Calculated properties

the aqueous reaction S(O)2(OH)(OOH) + Si(GeH3)4 → H2SO4 + Si(GeH3)3(OGeH3), undissociated molecules at 1 mol/L in pure water, no explicit solvent
functional: r2SCAN-D4/SMD//B3LYP-D4
remark: checked against only a few measurements
Gibbs free energy of reaction at 25 °C: -403.7 kJ/mol

hydroxylated β-Ga₂O₃(010) surface with 5.8 terminal and 5.8 bridging OH groups per nm², surface Ga atom (bonded to 4 O, and to O of the adsorbate; 1.9 Å below the adsorbate-free surface's top heavy atom) beside the adsorbed product of the step OH* + MeSO3H → O3SMe* + H2O, surface coverage 0.73 nm⁻²
functional: PBEsol ΔSCF on r2SCAN+rVV10 geometries
remark: its lab check passed, but had no case like this; the product may have lower forms
Ga 2p3/2 core-level shift with respect to the substrate line: 0.50 eV

Mg/Hf co-doped rocksalt Al₀.₇₅Sc₀.₂₅N with 8.33% Mg and 8.33% Hf on the cation sites, 0 GPa, Al₂₈Sc₁₂Hf₄Mg₄N₄₈ quasirandom supercell, single configuration
functional: DFT (PBEsol)
remark: not checked against measurements
lattice constant a: 4.244 angstrom

ordered Hf₀.₅Zr₀.₅O₂ in Pc, N–Sc complex (N_O–Sc_Hf), polar orthorhombic phase, Hf and Zr in alternate (001) planes, charge +3, spin 1/2, on the O site with 2 Hf and 1 Zr at a mean 2.11 Å, about C1 symmetry, nucleus: Hf with 6 O at 2.05 to 2.23 Å and 1 N at 2.30 Å, 2.3 Å from the atom with the most spin
functional: hybrid DFT (HSE06)
remark: the isotropic part lacks core polarization
Hf-177 isotropic HFCC: -8.49 MHz
¹⁷⁷Hf dipolar HFC A_dip (A∥ = A_iso + 2A_dip): 0.79 MHz

amorphous ternary oxide containing gallium and zinc in a mole ratio of 1 to 5, Zn atom (bonded to 4 O at 1.95 to 2.07 Å), defect-free, melt-quenched sample 6
functional: HSE06 on r2SCAN geometries
remark: such values missed their lab check; a learned potential made the glass
nuclear quadrupole coupling constant C_Q of ⁶⁷Zn: 17.1 MHz

bixbyite In₂O₃ in Ia-3, Mg–Mg complex (Mg_In–Mg_In), most stable geometry for each charge state
functional: hybrid DFT (HSE06)
remark: the pair may not be bound; not checked against measurements
ΔEf (q = -2, EF = E_VBM) at a hydrostatic volume change ΔV/V0 = -1.5%: -107 meV
ΔEf (q = -2, EF = E_VBM) at a hydrostatic volume change ΔV/V0 = +1.5%: 90 meV
ΔEf at -2% biaxial strain in the (001) plane, lowest-energy defect orientation, q = -2, EF = E_VBM: -233 meV
ΔEf at +2% biaxial strain in the (001) plane, lowest-energy defect orientation, q = -2, EF = E_VBM: 38 meV
change in defect formation energy at -1% strain under uniaxial stress along [110] for charge state -2, most favorable orientation, Fermi level at the VBM: -43 meV
change in defect formation energy at +1% strain under uniaxial stress along [110] for charge state -2, most favorable orientation, Fermi level at the VBM: 8 meV

amorphous SiO2 with 4.1 F per nm², ligand transfer F* + HCOOH → HCOO* + HF, which hands HCOO to a top Si atom (originally bonded to 3 O and 1 F), 1.45 nm² cell
functional: RPBE//r2SCAN+rVV10
remark: not checked against measurements; one patch of a glass that a learned potential made; the surface is metastable, as it has a lower form
adsorption energy of the unreacted molecule (negative = exothermic): 0.21 eV
reaction energy at infinite separation of both reactants and products: 0.74 eV
reaction energy from the separated reactants to the adsorbed products, before desorption: 0.59 eV
product desorption energy: 0.14 eV

beta-Si₃N₄, B–C complex (B_Si–C_Si), spin magnetic moments of 0 and 1 μB in charge states -1 and -2, respectively
functional: DD-r2SCAN
remark: the pair isn't bound at some charges
ΔQ (-1/-2): 3.33 amu^½ Å
largest atomic displacement between the -1 and -2 charge states: 0.47 angstrom

5-coordinate surface site on α-AlF₃(01-12), ligand transfer F* + SiCl(CH3)3 → Cl* + SiF(CH3)3, which hands Cl to a top Al atom (originally bonded to 5 F), simulation cell with a 1.92 nm² cross-section parallel to the surface
functional: r2SCAN+rVV10
Bader charge on the reacting Al atom in the transition state: 2.64 e
Bader charge on the reacting F atom in the transition state: -0.90 e
Bader charge on the reacting Si atom in the transition state: 2.90 e
Bader charge on the reacting Cl atom in the transition state: -0.75 e

the reaction CH3N(CH3)CH2CHN(CH3)CH3* → CH3N(CH3)CHCH2* + N(CH3)2* on Al-terminated NiAl(100)
functional: harmonic transition-state theory on optB88-vdW//rev-vdW-DF2
remark: the same calculation in rev-vdW-DF2 missed its lab check on barriers
log10 k_fwd (s⁻¹) at 200 °C: 7.1
log10 k_fwd (s⁻¹) at 300 °C: 8.3
log10 k_fwd (s⁻¹) at 400 °C: 9.2
base-10 logarithm of the per-site reverse rate constant in s⁻¹ at 300 °C and unit coverages: -7.3

gaseous Sn(CH2)(CH3)3
functional: ωB97X-D3(BJ)
dipole moment: 0.20 D

amorphous ternary oxide containing gallium and zinc in a mole ratio of 1 to 2, Zn atom (bonded to 4 O; 3.98 Å from the defect) at an O vacancy holding two H (charge +2; as one H on metal and a hydroxyl; the missing O was bonded to 1 Ga and 3 Zn; nearest metals Ga at 1.7 Å, Zn at 2.3 Å, Zn at 2.8 Å, Zn at 3.0 Å and Zn at 3.4 Å)
functional: DFT (r2SCAN)
remark: such values missed their lab check; a learned potential made the glass
nuclear quadrupole coupling constant C_Q of ⁶⁷Zn: -26.9 MHz
asymmetry parameter of the nuclear quadrupole interaction: 0.39